DFT results

Formula, Space group, Case, Theory, Result
Ta2Os5SiB2, "P4/mbm, #127", -, DFT (r2SCAN), density ρ 17.75 g/cm^3; signed distance to the hull of all other phases (positive above) -82 meV atom⁻¹; cohesive energy 7.88 eV per atom; N(EF) 0.34 per eV per atom
CdGeAsP, I212121, "temperature: 300, mass of: Cd, mass: 200.6", "Boltzmann equation in r2SCAN, with Cd's mass set to 200.6", "wave-like tunneling fraction of the lattice thermal conductivity at 300 K from the Boltzmann transport equation in r2SCAN with the mass of one element altered 0.77 %; 4-phonon to total scattering rate ratio τ_4ph⁻¹/τ_tot⁻¹ for heat-carrying modes with one element's mass rescaled (phonon BTE, r2SCAN, 300 K) 13.7 %; phonon MFP at 50% κL accumulation at 300 K from the r2SCAN BTE with the atomic mass of one element modified 270.2 nm; κph,a (300 K, r2SCAN BTE, modified mass for one atomic species) 6.49 W/(m K); b-axis lattice thermal conductivity at 300 K (BTE, r2SCAN) with the atomic mass of one element changed 6.63 W/(m K); c-axis lattice thermal conductivity at 300 K from the Boltzmann transport equation in r2SCAN with the atomic mass of one element altered 5.92 W/(m K)"